Computed values

Boltzmann equation in r²SCAN+rVV10, with As's mass set to 31 predicts that Sr2AsCl in No. 166 (temperature: 300, mass of: As, mass: 31.0) has an orientation-averaged phonon thermal conductivity at room temperature from the Boltzmann transport equation using r²SCAN and a modified mass for one element of 1.84 W/m·K, a r2SCAN Boltzmann-transport lattice thermal conductivity κ_l along the best-conducting direction at room temperature after mass substitution on one element of 2.11 W/m·K, a r2SCAN BTE phonon thermal conductivity κ_ph in the direction of poorest heat conduction at room temperature, with one element assigned a different mass of 1.30 W/m·K, a κ_L,max/κ_L,min at room temperature (r²SCAN, BTE, mass of one element modified) of 1.62, a κ_lat (avg., isotopically pure, 300 K, r2SCAN-BTE, mass of one element modified) of 1.84 W/m·K and an average frequency-normalised phonon broadening at room temperature from Boltzmann transport in r2SCAN with a modified mass for one element of 3.25 %.